Within r2SCAN+rVV10 shifted to the HSE06 gap, C21H19N3O4 (No. 1) is found to have a static refractive index n(0) of 1.79, a high-frequency dielectric constant of 3.20, a refractive index at 589 nm of 1.84, a long-wavelength birefringence of 0.356, a Δn at 589 nm of 0.411 and an Abbe number Vd of 19.
Am2(CN2)Cl2 (No. 12) was studied in r2SCAN shifted to the HSE06 gap, where its static refractive index n(0) equals 2.23, its high-frequency dielectric constant equals 4.97, its refractive index at 589 nm equals 2.64, its long-wavelength birefringence equals 0.240, its Δn at 589 nm equals 0.275 and its direct absorption edge (α = 1 μm⁻¹) equals 2.25 eV.
Within r2SCAN+rVV10 shifted to the HSE06 gap, C13H13F2IN2 (P-1) is found to have a static refractive index n(0) of 1.80, a high-frequency dielectric constant of 3.24, a refractive index at 589 nm of 1.85, a long-wavelength birefringence of 0.384, a Δn at 589 nm of 0.437 and an Abbe number Vd of 22.
Within r2SCAN shifted to the HSE06 gap, CaSnV2O8 (No. 12) is found to have a static refractive index n(0) of 1.93, a high-frequency dielectric constant of 3.73, a refractive index at 589 nm of 1.98, a long-wavelength birefringence of 0.089, a Δn at 589 nm of 0.091 and an Abbe number Vd of 28.
KHgInF6 (No. 163) was studied in r2SCAN shifted to the HSE06 gap, where its static refractive index n(0) equals 1.47, its high-frequency dielectric constant equals 2.16, its refractive index at 589 nm equals 1.48, its long-wavelength birefringence equals 0.035, its Δn at 589 nm equals 0.037 and its Abbe number Vd equals 55.
SrHoIO6 (No. 163) was studied in r2SCAN shifted to the HSE06 gap, where its static refractive index n(0) equals 1.78, its high-frequency dielectric constant equals 3.15, its refractive index at 589 nm equals 1.80, its long-wavelength birefringence equals 0.069, its Δn at 589 nm equals 0.073 and its Abbe number Vd equals 46.
Within r2SCAN shifted to the HSE06 gap, KNa2NiO2 (No. 139) is found to have a static refractive index n(0) of 1.78, a high-frequency dielectric constant of 3.17, a refractive index at 589 nm of 1.84, a long-wavelength birefringence of 0.088, a Δn at 589 nm of 0.104 and an Abbe number Vd of 17.
NiPt(NH3)4(C2O4)2·4H2O (No. 23) was studied in r2SCAN+U+rVV10 shifted to the HSE06 gap, where its static refractive index n(0) equals 1.60, its high-frequency dielectric constant equals 2.56, its refractive index at 589 nm equals 1.62, its long-wavelength birefringence equals 0.176, its Δn at 589 nm equals 0.189 and its Abbe number Vd equals 48.
BaAgAuSiTe4 (C2) was studied in r2SCAN+rVV10 shifted to the HSE06 gap, where its static refractive index n(0) equals 3.24, its high-frequency dielectric constant equals 10.5, its refractive index at 589 nm equals 3.62, its long-wavelength birefringence equals 0.285, its Δn at 589 nm equals 0.475 and its direct absorption edge (α = 1 μm⁻¹) equals 0.43 eV.
sodium yttrium sulfate (NaY(SO4)2) (No. 11) was studied in r2SCAN shifted to the HSE06 gap, where its static refractive index n(0) equals 1.62, its high-frequency dielectric constant equals 2.63, its refractive index at 589 nm equals 1.63, its long-wavelength birefringence equals 0.056, its Δn at 589 nm equals 0.058 and its Abbe number Vd equals 75.
PrBS3 (No. 33) was studied in r2SCAN shifted to the HSE06 gap, where its static refractive index n(0) equals 2.45, its high-frequency dielectric constant equals 5.99, its refractive index at 589 nm equals 2.58, its long-wavelength birefringence equals 0.110, its Δn at 589 nm equals 0.129 and its Abbe number Vd equals 14.
Within r2SCAN+rVV10 shifted to the HSE06 gap, LiBiBr4 (No. 12) is found to have a static refractive index n(0) of 2.20, a high-frequency dielectric constant of 4.86, a refractive index at 589 nm of 2.33, a long-wavelength birefringence of 0.099, a Δn at 589 nm of 0.120 and an Abbe number Vd of 12.
Within r2SCAN+rVV10 shifted to the HSE06 gap, AgAuAl2Te4 (No. 82) is found to have a static refractive index n(0) of 2.91, a high-frequency dielectric constant of 8.44, a refractive index at 589 nm of 3.37, a long-wavelength birefringence of 0.042, a Δn at 589 nm of 0.080 and a direct absorption edge (α = 1 μm⁻¹) of 1.79 eV.
SrMnF5 (No. 15) was studied in r2SCAN+U shifted to the HSE06 gap, where its static refractive index n(0) equals 1.51, its high-frequency dielectric constant equals 2.27, its refractive index at 589 nm equals 1.52, its long-wavelength birefringence equals 0.060, its Δn at 589 nm equals 0.064 and its Abbe number Vd equals 58.
RbTl2Ga3F12 (No. 166) was studied in r2SCAN shifted to the HSE06 gap, where its static refractive index n(0) equals 1.58, its high-frequency dielectric constant equals 2.50, its refractive index at 589 nm equals 1.60, its long-wavelength birefringence equals 0.021, its Δn at 589 nm equals 0.021 and its Abbe number Vd equals 47.
Within r2SCAN shifted to the HSE06 gap, Tb2NpN4 (No. 55) is found to have a static refractive index n(0) of 2.71, a high-frequency dielectric constant of 7.35, a refractive index at 589 nm of 2.87, a long-wavelength birefringence of 0.057, a Δn at 589 nm of 0.048 and a direct absorption edge (α = 1 μm⁻¹) of 2.89 eV.
Within r2SCAN+rVV10 shifted to the HSE06 gap, BaLaSb2S6 (No. 14) is found to have a static refractive index n(0) of 2.77, a high-frequency dielectric constant of 7.65, a refractive index at 589 nm of 3.08, a long-wavelength birefringence of 0.208, a Δn at 589 nm of 0.327 and a direct absorption edge (α = 1 μm⁻¹) of 2.38 eV.
Y2CuTiS5 (Cmc21) was studied in r2SCAN shifted to the HSE06 gap, where its static refractive index n(0) equals 2.94, its high-frequency dielectric constant equals 8.66, its refractive index at 589 nm equals 3.46, its long-wavelength birefringence equals 0.044, its Δn at 589 nm equals 0.162 and its direct absorption edge (α = 1 μm⁻¹) equals 1.78 eV.
Within r2SCAN+rVV10 shifted to the HSE06 gap, Tl3La2BiS6 (No. 12) is found to have a static refractive index n(0) of 2.82, a high-frequency dielectric constant of 7.93, a refractive index at 589 nm of 3.15, a long-wavelength birefringence of 0.013, a Δn at 589 nm of 0.049 and a direct absorption edge (α = 1 μm⁻¹) of 2.60 eV.
Within r2SCAN+rVV10 shifted to the HSE06 gap, CsVH2Br8 (P-1) is found to have a static refractive index n(0) of 2.49, a high-frequency dielectric constant of 6.21, a refractive index at 589 nm of 2.46, a long-wavelength birefringence of 0.242, a Δn at 589 nm of 0.536 and a direct absorption edge (α = 1 μm⁻¹) of 1.37 eV.
Within r2SCAN shifted to the HSE06 gap, Pb2Mg(BO3)2 (No. 12) is found to have a static refractive index n(0) of 2.11, a high-frequency dielectric constant of 4.47, a refractive index at 589 nm of 2.18, a long-wavelength birefringence of 0.145, a Δn at 589 nm of 0.167 and an Abbe number Vd of 23.
CsBa2Mn2F11 (No. 139) was studied in r2SCAN+U shifted to the HSE06 gap, where its static refractive index n(0) equals 1.51, its high-frequency dielectric constant equals 2.29, its refractive index at 589 nm equals 1.53, its long-wavelength birefringence equals 0.048, its Δn at 589 nm equals 0.051 and its Abbe number Vd equals 56.
C9H11FN6O2 (No. 2) was studied in r2SCAN+rVV10 shifted to the HSE06 gap, where its static refractive index n(0) equals 1.75, its high-frequency dielectric constant equals 3.06, its refractive index at 589 nm equals 1.79, its long-wavelength birefringence equals 0.489, its Δn at 589 nm equals 0.551 and its Abbe number Vd equals 22.
SmMoO4Cl (No. 12) was studied in r2SCAN shifted to the HSE06 gap, where its static refractive index n(0) equals 1.94, its high-frequency dielectric constant equals 3.75, its refractive index at 589 nm equals 1.98, its long-wavelength birefringence equals 0.122, its Δn at 589 nm equals 0.134 and its Abbe number Vd equals 29.
Within r2SCAN shifted to the HSE06 gap, Rb2Cu3PdF12 (No. 166) is found to have a static refractive index n(0) of 1.72, a high-frequency dielectric constant of 2.97, a refractive index at 589 nm of 1.84, a long-wavelength birefringence of 0.131, a Δn at 589 nm of 0.229 and an Abbe number Vd of 6.1.
Within r2SCAN shifted to the HSE06 gap, Zn3(OH)2F4 (No. 58) is found to have a static refractive index n(0) of 1.57, a high-frequency dielectric constant of 2.46, a refractive index at 589 nm of 1.58, a long-wavelength birefringence of 0.021, a Δn at 589 nm of 0.024 and an Abbe number Vd of 73.
NaCu(SO4)F (No. 15) was studied in r2SCAN shifted to the HSE06 gap, where its static refractive index n(0) equals 1.62, its high-frequency dielectric constant equals 2.61, its refractive index at 589 nm equals 1.64, its long-wavelength birefringence equals 0.102, its Δn at 589 nm equals 0.119 and its Abbe number Vd equals 42.
Within r2SCAN shifted to the HSE06 gap, NaTlZnF6 (No. 163) is found to have a static refractive index n(0) of 1.51, a high-frequency dielectric constant of 2.28, a refractive index at 589 nm of 1.53, a long-wavelength birefringence of 0.051, a Δn at 589 nm of 0.054 and an Abbe number Vd of 52.
TlCa2PuBr8 (P2/m) was studied in r2SCAN+rVV10 shifted to the HSE06 gap, where its static refractive index n(0) equals 1.81, its high-frequency dielectric constant equals 3.28, its refractive index at 589 nm equals 1.85, its long-wavelength birefringence equals 0.027, its Δn at 589 nm equals 0.028 and its direct absorption edge (α = 1 μm⁻¹) equals 4.23 eV.
Within r2SCAN+rVV10 shifted to the HSE06 gap, C11H14N4 (P-1) is found to have a static refractive index n(0) of 1.76, a high-frequency dielectric constant of 3.08, a refractive index at 589 nm of 1.80, a long-wavelength birefringence of 0.213, a Δn at 589 nm of 0.241 and an Abbe number Vd of 26.
C16H12O2S (No. 2) was studied in r2SCAN+rVV10 shifted to the HSE06 gap, where its static refractive index n(0) equals 1.88, its high-frequency dielectric constant equals 3.52, its refractive index at 589 nm equals 1.95, its long-wavelength birefringence equals 0.342, its Δn at 589 nm equals 0.399 and its Abbe number Vd equals 14.
Within r2SCAN shifted to the HSE06 gap, Cd4Be3Si3O12Te (P-43n) is found to have a static refractive index n(0) of 1.83, a high-frequency dielectric constant of 3.34, a refractive index at 589 nm of 1.87, an Abbe number Vd of 28, a direct absorption edge (α = 1 μm⁻¹) of 4.28 eV and a calculated onset–gap separation (E_onset − E_gap) of 0.03 eV.